CdPt(BO3)2 (space group R-3), gap: HSE06, wavelength: 589, thickness: 500 by r2SCAN+rVV10 with independent particles and HSE06's gap → ion-clamped dielectric constant within the independent-particle approximation (IPA) 4.38
Mo3HSI3 (space group C2/m) by DFT-r2SCAN → volume 24.1 Å³/atom